one H2 molecule on free-standing graphene with a single C vacancy, in its physisorption well
functional: r²SCAN+rVV10
remark: the molecule can also react with the sheet
greatest distance by which a membrane atom is displaced: 0.01 Å
total spin moment M_s: 2 μB

one H2 molecule on free-standing pristine monolayer h-BN, in its physisorption well
functional: r²SCAN+rVV10
greatest distance by which a membrane atom is displaced: 0.02 Å
total spin moment M_s: 0.00 μB

one H2 molecule on free-standing pristine monolayer InSe, at the transition state for passing through
functional: r²SCAN+rVV10
greatest distance by which a membrane atom is displaced: 0.19 Å
substrate deformation energy: 0.27 eV
total spin moment M_s: 0.00 μB